DFT results

Task: estimate the r²SCAN+rVV10 result for BaAg2GeS4 [I-42m].
Answer: surface energy of the most stable (001) termination 0.499 J m-2